- diamond cubic Si (space group Fd-3m), interstitial Hf atom, charge 0, spin 1, about C3v symmetry, nucleus: Si with 4 Si at 2.32 to 2.49 Å and 1 Hf at 2.47 Å, 2.47 Å from the atom with the most spin: r2SCAN on HSE06 geometries (remark: the ground state is unsure; sensitive to the k-mesh; the isotropic part lacks core polarization) A_iso(²⁹Si) 9.06 MHz, silicon-29 dipolar hyperfine coupling constant (A∥ − A_iso)/2 -0.37 MHz